Calculated properties

We ran r²SCAN+rVV10 on ordered Cd0.75Zn0.25S in P63mc and found that its shear modulus is 19 GPa and its Young's modulus is 52 GPa.
When Ta3Mo3N4 (tantalum molybdenum nitride) in P4mm is calculated with r2SCAN meta-GGA, the shear modulus is 180 GPa and the Young's modulus is 457 GPa.
When LiCu2O3 (lithium copper oxide) in C2/m is calculated with r2SCAN meta-GGA, the shear modulus is 49 GPa and the Young's modulus is 129 GPa.
When ScIr3B (scandium iridium boride) in Pm-3m is calculated with r2SCAN meta-GGA, the shear modulus is 131 GPa and the Young's modulus is 337 GPa.
We ran r2SCAN meta-GGA on SrYTiN3 (strontium yttrium titanium nitride) in C2/c and found that its shear modulus is 56 GPa and its Young's modulus is 143 GPa.
We ran r²SCAN+U on ilmenite NiTiO3 in R-3 and found that its shear modulus is 92 GPa and its Young's modulus is 240 GPa.
When intermetallic TiCrTc2 in Fm-3m is calculated with r2SCAN meta-GGA, the shear modulus is 122 GPa and the Young's modulus is 316 GPa.
When KCdP3 (potassium cadmium phosphide) in P212121 is calculated with r2SCAN meta-GGA, the shear modulus is 23 GPa and the Young's modulus is 57 GPa.
We ran r2SCAN meta-GGA on Al1 Ge2 N1 Zr5 in Cmcm and found that its shear modulus is 87 GPa and its Young's modulus is 216 GPa.
When Ge3 N4 Sr6 in Ccce is calculated with DFT (PBEsol), the shear modulus is 20 GPa and the Young's modulus is 53 GPa.
We ran r²SCAN+D4 on TiTaTe4 in P2/m and found that its shear modulus is 21 GPa and its Young's modulus is 50 GPa.
We ran r2SCAN meta-GGA on Sc3AlO6 (scandium aluminum oxide) in R-3 and found that its shear modulus is 95 GPa and its Young's modulus is 246 GPa.
When Ge1 Mn1 O4 in Cmmm is calculated with r²SCAN+U, the shear modulus is 139 GPa and the Young's modulus is 352 GPa.
We ran r2SCAN meta-GGA on TaMoNiB2 in Imm2 and found that its shear modulus is 206 GPa and its Young's modulus is 504 GPa.
When Bi1 Ca1 Nb1 O6 Ti1 in R3 is calculated with r2SCAN meta-GGA, the shear modulus is 71 GPa and the Young's modulus is 188 GPa.
We ran r2SCAN meta-GGA on Fe5Te4 (iron telluride) in P4mm and found that its shear modulus is 24 GPa and its Young's modulus is 60 GPa.
When Cr2 Nb1 O14 Sb1 Y4 in C2/m is calculated with r²SCAN+U, the shear modulus is 102 GPa and the Young's modulus is 259 GPa.
We ran r²SCAN+U on Cu5 O12 Rb5 in C2/m and found that its shear modulus is 7 GPa and its Young's modulus is 19 GPa.
When TiCu3Si in P4/nmm is calculated with r2SCAN meta-GGA, the shear modulus is 68 GPa and the Young's modulus is 178 GPa.
When CeInNSe2 in R-3m is calculated with r2SCAN meta-GGA, the shear modulus is 17 GPa and the Young's modulus is 44 GPa.
We ran r2SCAN meta-GGA on intermetallic YMg9 in R-3m and found that its shear modulus is 19 GPa and its Young's modulus is 49 GPa.
When Sr5Hf2Ta11Fe8Ru4Sb13S5 in P-4m2 is calculated with r2SCAN meta-GGA, the shear modulus is 63 GPa and the Young's modulus is 161 GPa.
When WRe2N (tungsten rhenium nitride) in P-6m2 is calculated with DFT (PBEsol), the shear modulus is 207 GPa and the Young's modulus is 529 GPa.
When NiGeO3 in Pnma is calculated with r²SCAN+U, the shear modulus is 74 GPa and the Young's modulus is 190 GPa.